Computed values

formula	case	method	remark	result
fluorinated In2O3(111) surface of the bixbyite phase at a F coverage of 3.4 nm⁻²	ligand transfer F* + BCl3 → Cl* + BFCl2, which hands Cl to a top In atom (originally bonded to 3 O and 3 F), 1.78 nm^2 surface supercell	transition-state theory on RPBE//r2SCAN+rVV10	r2SCAN+rVV10 missed its lab check on barriers; a higher saddle may lie on the way; a lower path may exist; the barrier may be largely the molecule's release from another site	log10 r (r in s⁻¹ per free site) from the gas phase at 1 Torr, 350 °C -7.2; log10 of the unimolecular rate constant in s⁻¹ at 150 °C, adsorbed state to transition state -3.6; log10 of the unimolecular rate constant in s⁻¹ at 250 °C, adsorbed state to transition state -0.3; log10 of the unimolecular rate constant in s⁻¹ at 350 °C, adsorbed state to transition state 1.9
amorphous indium gallium zinc oxide with an atomic ratio of In:Ga:Zn = 3:1:2	Ga atom (bonded to 5 O; to 4 O without the defect; 2.45 Å from the defect) at an O vacancy holding two H (charge +2; as one H on metal and a hydroxyl; the missing O was bonded to 2 In and 1 Ga; nearest metals In at 2.1 Å, In at 2.4 Å, Ga at 2.4 Å, Ga at 3.2 Å and Zn at 3.5 Å)	LAK on r2SCAN geometries	such values missed their lab check; a learned potential made the glass	NQCC C_Q for Ga-71 -18.5 MHz
oxygen vacancy near the a-HfO2/a-InGa3Zn2O8 interface	layer: amorphous InGa3Zn2O8, distance from interface 1: 6.3 Å, bonded atoms: 2 Ga + 1 In	r2SCAN	one site in one model; a nearby site is lower; a lower state of another sort isn't counted; a lower structure may be missing; the same calculation in HSE06 missed its lab check	effective U for charge state +1 -1.20 eV
aqueous conversion of [Sn(H2PO4)(H2O)4]⁺ (roughly square pyramidal, singlet, ligand bound by 1 phosphoryl O, protonated at phosphoryl O ×2) to [Sn(H2PO4)(H2O)3]⁺ (seesaw, singlet, ligand bound by 1 phosphoryl O, protonated at phosphoryl O ×2)	balanced by liquid water; ligand, in any protonation state: phosphate	PBE0-D3(BJ)/SMD//B3LYP-D4 with no outer waters	not checked against measurements	standard free energy change ΔG° at 25 °C -6.5 kJ/mol